DFT results

We ran r²SCAN ΔSCF on r²SCAN+rVV10 geometries on a surface In atom (bonded to 4 O; 4.2 Å below the adsorbate-free surface's top heavy atom) beside reacted F2 (split into F (on Ga and Zn) and F (on Zn)) on bare a-InGaZnO4 (coverage 0.86 per nm²) (remark: its lab check passed, but had no case like this; one small patch, and a learned potential made the glass; other products may be lower) and found that its ΔBE(In 3d5/2) vs. the substrate peak is 0.24 eV, its In 3d5/2 XPS shift due to initial-state effects, measured from the substrate's own peak is 0.29 eV and its final-state relaxation term in BE(In 3d5/2) − BE(substrate In 3d5/2) is -0.05 eV.